Formula  Space group  Case  Method  Remark  Solute-vacancy binding energy (positive if they attract) [eV]
OsAl  Pm-3m  Be migration by the vacancy mechanism, on Al's site, paired with a vacancy of Al  r²SCAN  not checked against measurements; in the lowest pair an atom of Os has filled the Al vacancy and left its own site empty  0.08
NbN  P6̄m2  iridium diffusion by exchange with a vacancy, Nb-site substitutional–vacancy pair, vacancy also on the Nb site  RPBE on r2SCAN geometries  not checked against measurements  1.47
PtAl₂  Fm3̄m  silicon diffusion by exchange with a vacancy, Al-site substitutional–vacancy pair, vacancy also on the Al site  r²SCAN  not checked against measurements  0.14
MoP  P6̄m2  tin diffusion by exchange with a vacancy, Mo-site substitutional–vacancy pair, vacancy also on the Mo site  PBEsol on r2SCAN geometries  not checked against measurements; a structure wasn't relaxed in its final electronic state  0.48